one W atom on suspended single-layer 1H-MoS2 with a pair of neighbouring V_S in the upper face; r2SCAN+rVV10 (remark: not checked against measurements; from below, a trap on the path costs more to leave; assumes that the spin changes freely; leaving the opening costs more); activation energy for passing through the sheet from above, starting from the landing site 2.90 eV; penetration barrier from below, relative to the landing site 0.05 eV
single Pb atom on free-standing graphene with a divacancy whose rim is decorated with one H on each of its 4 atoms; r2SCAN+rVV10 (remark: not checked against measurements); penetration barrier through the sheet from the landing site 3.93 eV; barrier to cross the sheet from its most stable binding site 4.00 eV